{"formula": "MgCdS2", "sg": "P3m1", "case": "neutral Mg vacancy (site 1 of 3), 48-atom cell", "xc": "BEEF-vdW", "net spin magnetization integrated over the cell [μB]": 1.983, "highest spin moment of any atom [μB]": 0.360}
{"formula": "SiP", "case": "Al substituting for Si in a sheet, 1-in-32 replacement", "xc": "r2SCAN meta-GGA", "net spin magnetization integrated over the cell [μB]": 1, "highest spin moment of any atom [μB]": 0.079}
{"formula": "Y₂CaSe₄", "sg": "P2/m", "case": "As substituting for Se (4-fold site), 1-in-16 replacement", "xc": "r2SCAN+D3(BJ)-ATM", "net spin magnetization integrated over the cell [μB]": 1, "highest spin moment of any atom [μB]": 0.504}
{"formula": "GeF₂", "sg": "P2₁2₁2₁", "case": "Bi substituting for Ge, 1-in-8 replacement", "xc": "rVV10", "net spin magnetization integrated over the cell [μB]": 1, "highest spin moment of any atom [μB]": 0.259}
{"formula": "ScSCl", "sg": "Pmmn", "case": "Sn substituting for Sc, 1-in-8 replacement", "xc": "r2SCAN meta-GGA", "net spin magnetization integrated over the cell [μB]": 0.996, "highest spin moment of any atom [μB]": 0.269}
{"formula": "ordered Cd₀.₅Zn₀.₅O", "sg": "R3m", "case": "N substituting for O (next to 3 Cd and 1 Zn), 1-in-16 replacement", "xc": "DFT (PBEsol)", "net spin magnetization integrated over the cell [μB]": 1.031, "highest spin moment of any atom [μB]": 0.489}
{"formula": "RhNaFr₂F₆", "sg": "Fm-3m", "case": "Cd substituting for Na, 1-in-4 replacement", "xc": "DFT (PBEsol)", "remark": "doubtful", "net spin magnetization integrated over the cell [μB]": 0.407, "highest spin moment of any atom [μB]": 0.073}
{"formula": "GaLiO₂", "sg": "I-42d", "case": "neutral Li monovacancy, supercell of 32 atoms", "xc": "DFT-LDA", "net spin magnetization integrated over the cell [μB]": 1, "highest spin moment of any atom [μB]": 0.142}
{"formula": "laitakarite (Bi₄Se₃)", "sg": "R-3m", "case": "C substituting for Se (3-fold site), 1-in-12 replacement", "xc": "DFT-LDA", "net spin magnetization integrated over the cell [μB]": 0.001, "highest spin moment of any atom [μB]": 0.000}
{"formula": "ordered AlP₀.₅As₀.₅", "sg": "P-4m2", "case": "neutral P monovacancy, supercell of 32 atoms", "xc": "WC", "net spin magnetization integrated over the cell [μB]": 0.927, "highest spin moment of any atom [μB]": 0.128}
{"formula": "ordered Hg₀.₅Zn₀.₅Se₀.₂₅Te₀.₇₅", "sg": "P-4m2", "case": "vanadium substituting for Zn, 1-in-8 replacement", "xc": "r2SCAN meta-GGA", "net spin magnetization integrated over the cell [μB]": 2.926, "highest spin moment of any atom [μB]": 2.526}
{"formula": "ordered Sc₀.₂Al₀.₈N", "sg": "Cm", "case": "neutral Al monovacancy (site 1 of 4), supercell of 50 atoms", "xc": "AK13", "net spin magnetization integrated over the cell [μB]": 3.009, "highest spin moment of any atom [μB]": 0.579}